compound  space group  system  method  remark  result
reaction AlH2(Cp)* → AlH2* + (Cp)* on Al-terminated Ni2Al3(10-11)  -  -  optB88-vdW//rev-vdW-DF2  this method puts whole depositions too far uphill; an adsorbate's ring lies on the surface, and has nearly left its metal  ΔrE for separately adsorbed species -0.48 eV
zinc-blende GaAs  No. 216  vacancy–Se complex (VGa–SeAs), charge 0, spin 1, about Cs symmetry, nucleus: As with 3 Ga at 2.44 to 2.47 Å, 3.63 Å from the atom with the most spin  r2SCAN on HSE06 geometries  the ground state is unsure  ⁷⁵As nuclear quadrupole coupling constant 33.3 MHz; atomic spin population (Voronoi partitioning) 0.211 electrons
gas-phase reaction of InF3 with CH3CH(CH3)OH to form In(CH3CH(CH3)O)F2 by proton transfer and HF elimination  -  -  collision-limit rate theory on PW6B95-D3(BJ)//ωB97X-D3(BJ)  the same calculation in ωB97M-V missed its lab check on rates; no saddle was found, and the real rate may be far lower; the pair may be trapped as a complex  log10 of an upper bound on the high-pressure-limit rate coefficient in cm³ molecule⁻¹ s⁻¹ at 100 °C -12.2; log10 of an upper bound on the high-pressure-limit rate coefficient in cm³ molecule⁻¹ s⁻¹ at 200 °C -11.9; log10 of an upper bound on the high-pressure-limit rate coefficient in cm³ molecule⁻¹ s⁻¹ at 300 °C -11.8; log10 of an upper bound on the high-pressure-limit rate coefficient in cm³ molecule⁻¹ s⁻¹ at 400 °C -11.7
gaseous Si(CF3)Cl3  -  name: trichloro(trifluoromethyl)silane  G0W0@ωB97X-D3(BJ)//ωB97X-D3(BJ)  not checked against measurements  binding energy of occupied level 11 counted down from the HOMO, degenerate levels counted once 20.4 eV; binding energy of occupied level 12 counted down from the HOMO, degenerate levels counted once 20.5 eV; binding energy of occupied level 13 counted down from the HOMO, degenerate levels counted once 23.8 eV; binding energy of occupied level 14 counted down from the HOMO, degenerate levels counted once 26.1 eV; binding energy of occupied level 15 counted down from the HOMO, degenerate levels counted once 27.1 eV; binding energy of occupied level 16 counted down from the HOMO, degenerate levels counted once 38.4 eV
Ce-substituted InGaZnO4 (R3m, 11.1% of the Zn sublattice, 1.4×10²¹ cm⁻³)  -  Ga and Zn on separate crystal planes, periodically arranged neutral dopants, cell fixed to the undoped r2SCAN one, spin-orbit interaction omitted  LAK on r2SCAN geometries  not checked against measurements  ΔEV on doping (host-core aligned) -0.190 eV; VBM spectral weight 79 %; projection of the VBM state onto Ce 0.4 %; minority-minus-majority spin splitting of the valence band maximum (VBM) 0.001 eV; conduction-band shift ΔEc relative to the undoped crystal, aligned at the host cores 0.047 eV; retained spectral weight at the conduction band minimum (CBM) 94 %
Ti2N  No. 136  Ir atom occupying a N lattice site (IrN)  RPBE on r2SCAN geometries  not checked against measurements  solution energy of Ir relative to bulk Ir and N2 5.96 eV
Ta on Hf's site beside a vacancy of S in free-standing monolayer 1T-HfS2  -  -  HSE06  a further charge may be stable  favoured charge state q for EF in the middle of the gap 2 e; highest accessible stable charge state q 2 e; lowest thermodynamically stable charge state 0.00 e
Al2O3 glass  -  one triplet O2 molecule  transition-state theory on PBE0-D3(BJ) on r2SCAN+rVV10 geometries  not checked against measurements; a learned potential made the glass; the search can miss sites where the gas takes an electron or reacts; for the intact gas, which may also react with the glass; uncertain by an order of magnitude or more; a real film may be far more permeable; in some cells the gas reacts beyond the saddle, or the gas is partly an ion, which semilocal DFT favours, or some of the gas's spin passes to the glass, or a lower path may be missing, or what the saddle joins is unconfirmed, or the barrier is only a lower bound for its path, or the top is approximate, as no saddle converged, or the gas only turns or shifts at the saddle  median log10 gas permeability over 5 cells (mol·m⁻¹·s⁻¹·Pa⁻¹, dilute limit, 25 °C) -100.1; median log10 gas permeability over 5 cells (mol·m⁻¹·s⁻¹·Pa⁻¹, dilute limit, 200 °C) -69.0; median log10 gas permeability over 5 cells (mol·m⁻¹·s⁻¹·Pa⁻¹, dilute limit, 400 °C) -53.2
SiH3Cl* → SiH3* + Cl* on NiSi(111) (Ni/Si-terminated) with 1.9 nm⁻² of preadsorbed N,N'-dimethylacetamidinate  -  1.54 nm² cell, Me-amd: N,N'-dimethylacetamidinate  optB88-vdW//rev-vdW-DF2  the same calculation in rev-vdW-DF2 missed its lab check on clean surfaces' barriers; the saddle has no imaginary mode on a rigid slab; the layer rearranges into a higher form than its reference, and a lower one may exist; the search may have missed a lower arrangement of the layer; a lower path, on which other bonds change too, may exist; the barrier may be too low, as DFT didn't follow the whole path; getting through the layer probably has a higher barrier  apparent activation barrier, referenced to the gas-phase reactant -0.03 eV
hydroxylated anatase TiO2(001), with 4.7 terminal OH per nm²  -  surface Ti atom (bonded to 6 O; 1.5 Å below the adsorbate-free surface's top heavy atom) beside the adsorbed product of the step O-H* + Ti(OMe)4 → O-Ti(OMe)3* + MeOH, coverage 0.78 per nm²  PBEsol ΔSCF on r2SCAN+rVV10 geometries  its lab check passed, but had no case like this; the real surface's full reconstruction is left out; its calibration, in a metal, may not carry over; the product may have lower forms; less sure, as electrons probably drifted into a level that the hole pulls down; less sure for a transition metal in a compound  Ti 2p3/2 BE (vs. E_vac of the adsorbate-free surface, one-point calibration to experiment) 463.06 eV
zinc-blende SiC  -  vacancy–N complex (VC–NC), 3C host, defect with charge 0 and Cs point-group symmetry  RPBE at r2SCAN's lattice  -  interatomic distance d_N–Si from the defect N, averaged over 3 adjacent Si atoms 1.811 Å
F-terminated m-HfO2(-111) (18.3 F nm⁻²)  -  ligand transfer F* + CF3COOH → CF3COO* + HF, which hands CF3COO to a top Hf atom (originally bonded to 5 F and 3 O), 1.31 nm² surface cell  r2SCAN+rVV10  not checked against measurements; the starting site has a lower form; the surface is metastable, as it has a lower form  binding energy of the reactant on the surface before reaction (negative if bound) -1.24 eV
unsupported 8-cation-layer (011) slab cleaved from ferroelectric o-Hf0.5Zr0.5O2 (Pca21)  -  c-axis polarization, plane-by-plane Hf/Zr alternation, top and bottom each with 1 NH in place of O per 37 Å² cell  one-shot HSE06 on r2SCAN+rVV10 orbitals and geometries  not checked against measurements; it may have no barrier to the lower form; sensitive to the arrangement of H; only metastable; the k-mesh can miss a band edge  depth of the bulk conduction band minimum below the vacuum level of the positive polar face 0.55 eV; electron affinity of the P− face measured from the bulk EC 1.68 eV
interstitial N inside the layer in free-standing monolayer InSe  -  -  HSE06  -  favoured charge state q for EF in the middle of the gap 0.00 e; highest accessible stable charge state q 1 e; lowest thermodynamically stable charge state -1 e
amorphous In-Ga oxide (In:Ga = 1:2)  -  O atom (bonded to 2 In and 2 Ga; to 2 In and 1 Ga without the defect; 2.57 Å from the defect) at an O vacancy (charge 0; the missing O was bonded to 1 In and 3 Ga; nearest metals Ga at 1.6 Å, Ga at 1.7 Å, Ga at 2.3 Å, In at 2.7 Å and Ga at 3.2 Å)  r2SCAN  not checked against measurements; a learned potential made the glass; with the core hole its sign may differ  initial-state contribution to the O 1s binding energy shift from the average over O atoms in the defect-free film 0.05 eV; initial-state O 1s core-level binding energy shift relative to the same atom in the defect-free structure 0.19 eV
initially bare ZrN(100), after adsorbing 4.8 Cl per nm²  -  0.84 nm² cell  r2SCAN+rVV10  -  q_Zr from Bader analysis before modification, averaged over surface Zr that will bond to 1 added Cl 1.99 e; mean QTAIM (Bader) atomic charge of surface Zr in the modified surface, 1 added Cl attached 2.24 e; average backbond length to N before the modification for surface Zr bound to 1 of the added Cl (intact backbonds only) 2.268 Å; dbb(Zr–N), mean over intact back bonds, after modification, surface Zr bonded to 1 added Cl 2.314 Å
diamond cubic Si  -  Sn–In complex (SnSi–InSi), overall spin moment 1 μB when the defect charge is 0, 0 μB when it is -1  DD-r2SCAN  the pair isn't bound at some charges; from an extrapolated curve; such barriers missed their lab check, and real ones can be far lower  ΔEb for electron capture, q = 0 (classical, from potential energy curves along the configuration coordinate) 0.67 eV; classical thermal barrier for hole capture from the 1D configuration-coordinate model, starting charge state -1 0.18 eV
partially F-terminated AlN(0001) (three F to every four top Al atoms)  -  surface F atom (bonded to Al, and to Si of the adsorbate; 0.1 Å below the adsorbate-free surface's top heavy atom) beside intact adsorbed SiCl4, adsorption density 1.00 nm⁻²  r2SCAN ΔSCF on r2SCAN+rVV10 geometries  its lab check passed, but had no case like this; the slab has an unscreened polarization field; the slab's own field lowers the top's lines by roughly 0.55 eV against the substrate's; at best metastable, as a reacted form is lower; a bond of the surface opens  F 1s BE (vs. E_vac of the adsorbate-free surface, one-point calibration to experiment) 694.69 eV
Si3H8* → SiH3SiH2* + SiH3* on C54-TiSi2(111) (Si-terminated) with 1.7 C6H6/nm² preadsorbed  -  surface cell area 1.82 nm²  harmonic transition-state theory on rev-vdW-DF2  this method missed its lab check on clean surfaces' barriers  log10 of the reverse reaction rate per site in s⁻¹ at unit coverages and 300 °C 2.7; log10 of the unblocked reaction probability per gas-surface encounter at 300 °C (no blocking by the layer) -5.1
α-quartz SiO2  No. 154  F–Al complex (F(i)–Al(Si)), overall spin moment 1 μB when the defect charge is -1, 0 μB when it is -2  HISS + one-dimensional multiphonon theory with HSE06 coupling  it has rearranged away from the named sites; the pair isn't bound at some charges; from an extrapolated curve; other routes probably dominate; such values missed their lab check badly, and real capture can be far faster  hole capture cross-section σp at room temperature via direct multiphonon emission, defect charge q = -2 before capture 4.5e-20 cm²
amorphous indium gallium oxide with an atomic In:Ga ratio of 2:1  -  Ga atom (with a share of the trapped electrons; neighbours O at 1.88, 1.91 and 1.92 Å; nearest metal In at 2.65 Å; 3.42 Å from the defect) at interstitial H (charge -1; as a hydroxyl; nearest metals In at 2.4 Å, Ga at 2.4 Å, In at 2.6 Å, In at 2.6 Å and In at 3.1 Å)  r2SCAN ΔSCF  not checked against measurements; a learned potential made the glass; metals trap two of the electrons, and in HSE06 such forms are almost never as stable as charge +1; includes a lasting rearrangement of the glass; without the cell's charged background, about 0.2 eV higher per unit of positive charge  XPS chemical shift ΔEb of the Ga 2p level relative to its mean in the defect-free film -0.54 eV
bare wurtzite ZnO(10-10)  -  ordered monolayer of the thiol C6H6S (R-SH → RS* + H*, R = phenyl, H* on a surface anion), coverage 2.39 molecules nm⁻², 2 per surface cell  rev-vdW-DF2  -  average number of bonds formed with the substrate 1.5 per molecule; mean d(S_mol–Zn_surf) 2.30 Å; bond distance between the adsorbate C and the surface Zn 2.35 Å
reaction Rh(CH2CHCH2)(CO)2* → Rh(CH2CHCH2)(CO)* + CO* on Si-terminated MnP-type RhSi(011) (axes b < a < c) precovered with 3.8 N(CH3)2 per nm²  -  surface cell area 1.58 nm²  harmonic transition-state theory on RPBE//rev-vdW-DF2  may be too fast, as any rise to the separated fragments isn't counted; the reactant is unbound in this method, so this means little  lg(k_fwd/s⁻¹) at 200 °C 5.3; lg(k_fwd/s⁻¹) at 300 °C 6.7; lg(k_fwd/s⁻¹) at 400 °C 7.6
Si at the Σ5 (210)[001] symmetric tilt grain boundary in bcc W  -  taking the place of tungsten atoms, 1.11 solute atoms per square nanometre  PBEsol + spin-orbit coupling + Landauer transport  the same calculation in r2SCAN missed its lab check on pure metals' clean boundaries; the functionals differ widely on the added resistance; may not be converged  solute-induced increase in specific grain boundary resistance 0.020 fΩ m²; AR 1.61 fΩ m²; average electron reflection coefficient 56.0 %; areal Landauer conductance 0.3481 ×10¹⁵ S/m²
Pca2_1 Hf0.5Zr0.5O2:(La,Ce) with 6.25% La and 3.12% Ce on the cation sublattice and 1.56% charge-compensating V_O on the O sublattice  -  zero external stress, single Zr15Hf14La2CeO63 SQS cell, lowest-lying free (unconstrained) switching path found, 32-f.u. cell  LDA  not checked against measurements  energy barrier to polarisation reversal, ΔEb 29.6 meV per formula unit
cubic Y2O3  No. 206  Bi atom occupying an Y lattice site (BiY), charge +1, spin 1/2, on the Y site with 6 O at a mean 2.28 Å, about S6 symmetry, nucleus: Y with 6 O at 2.22 to 2.37 Å, 3.55 Å from the atom with the most spin, mean of 6 alike  HSE06  this charge is never the stable one  atomic spin population (Voronoi partitioning) 0.002 electrons; p-projected spin magnetization within the atom's PAW sphere -0.001 electrons; atomic d spin population ρd (PAW sphere) 0.001 electrons; atomic f spin population ρf (PAW sphere) 0.001 electrons
amorphous In-Zn oxide (In:Zn = 1:3)  -  In atom (bonded to 5 O; 3.39 Å from the defect) at interstitial H (charge -1; as a hydroxyl; nearest metals In at 2.4 Å, In at 2.5 Å, Zn at 2.6 Å, Zn at 2.8 Å and In at 3.0 Å)  HSE06 on r2SCAN geometries  such values missed their lab check, which had only other elements; a learned potential made the glass; it may ionize in a larger cell; metals trap two of the electrons, and in HSE06 such forms are almost never as stable as charge +1  ¹¹⁵In C_Q 189 MHz
α-Ge  -  N–In complex (NGe–InGe), overall spin moment 0 μB when the defect charge is 0, 1 μB when it is -1  HSE06  depends on the cell's size; such values missed their lab check  Franck–Condon shift dFC in charge state 0, from the geometry of charge state -1 0.03 eV; Huang–Rhys factor S for relaxation in charge state 0 from the geometry of charge state -1 2.0; effective mode energy in charge state 0, one-dimensional 0/-1 configuration coordinate 16 meV; Franck–Condon shift dFC in charge state -1, from the geometry of charge state 0 0.03 eV; Huang–Rhys factor S for relaxation in charge state -1 from the geometry of charge state 0 1.8; effective mode energy in charge state -1, one-dimensional 0/-1 configuration coordinate 16 meV
Pt2Si  I4/mmm  free-standing 1.32 nm thick (101) film, 12 atomic layers, both faces Pt-terminated and cut 0.82 Å above the next Si layer, 300 K, current along [1-1-1]  RPBE on rescaled r2SCAN geometries  not checked against measurements  conductance per unit width in the ballistic limit (Fermi energy shifted by -0.2 eV) 6.38 G₀/nm; conductance per unit width in the ballistic limit (Fermi energy shifted by -0.1 eV) 6.30 G₀/nm; conductance per unit width in the ballistic limit (Fermi energy shifted by +0.1 eV) 9.46 G₀/nm; conductance per unit width in the ballistic limit (Fermi energy shifted by +0.2 eV) 9.95 G₀/nm
Cr at the Cu Σ11 (113) symmetric tilt GB with [1-10] tilt axis (fcc)  -  1 solute atom per 0.85 nm²  PBEsol  the same calculation in r2SCAN missed its lab check  energy change on moving the solute from a substitutional site in bulk Cu to the most stable segregation site -0.07 eV
transition state of the gas-phase addition Mo((CH3)3CN)2Cl2 + BH3 → MoH(BH2NC(CH3)3)((CH3)3CN)Cl2  -  step 2 of 2 along the singlet reaction coordinate  ωB97X-D3(BJ)  -  imag. freq. (abs. value) 280 cm-1; Mo–B bond length (additional bond between the reactants) 2.34 Å; Mayer bond order (MBO) of the additional Mo–B bond linking the reactants 0.36; Mo–H bond length (additional bond between the reactants) 2.27 Å; Mayer bond order (MBO) of the additional Mo–H bond linking the reactants 0.14; sum of Hirshfeld atomic charges Σq over the fragment from reactant 1 0.04 e
RuSi  Pm-3m  La migration by the vacancy mechanism, on Ru's site, paired with a vacancy of Ru  optB86b-vdW on r2SCAN geometries  the same calculation in r2SCAN missed its lab check; an upper bound  extrinsic diffusion activation energy (fixed vacancy concentration) 2.17 eV